Computed values

compound	space group	system	theory	result
CrK2FrO4	I-42m, tetragonal	(100) surface plane, 15.9 Å film	DFT (PBEsol)	net spin moment 0.12 μ_B/atom
Pd2Zr	I4/mmm, tetragonal	neutral Pd vacancy (VPd), 27-atom cell	MS0	D(E) averaged from about 0.4 eV below to about 0.4 eV above E_F 0.542 states/eV per atom
Fr2Se	Fm-3m	(110) surface, 8.9 Å film	GAM	computed minimum direct energy gap 0.712 eV
Au2BaSiS2Se2	P21212, orthorhombic	-	MACE-MPA-0 (machine-learned potential)	ΔH_f -0.80 eV atom⁻¹
Ag5HfMg4	P4/mmm, tetragonal	(101) surface plane, 9.4 Å film	HSE06 hybrid DFT	computed VBM–CBM gap 0.00 eV
V4AuCuC2	P-6m2	-	PET-OMAD-S (machine-learned potential)	ΔH_f -0.37 eV atom⁻¹
Bi3CuO6	P2/m, monoclinic	-	r2SCAN meta-GGA	cell volume per atom 14.6 Å3/atom
WTl2Cl4Br2	C2/m, monoclinic	neutral antisite Cl on the Br sublattice (ClBr), 36-atom cell	r²SCAN+SOC	D(E) averaged from about 0.4 eV below to about 0.4 eV above E_F 0.684 states/eV per atom